## a 4-atom Cu cluster on bare Ge(100), with buckled dimers (p(2×2)), lowest form found, unreacted with the surface
PBEsol results
remark: the same calculation in r2SCAN+rVV10 missed its lab check; may include a change of the surface itself; an atom lies within the surface; includes a change of depth between the clusters
fragmentation energy into adsorbed clusters of 2 and 2 atoms: -0.78 eV